DFT results

| Crystal | Symmetry | Case | Method | Vacuum work function [eV] |
|---|---|---|---|---|
| PdCo2Si6 | P-3m1 | (10-11) surface, 9.3 Å film | LDA | 5.25 |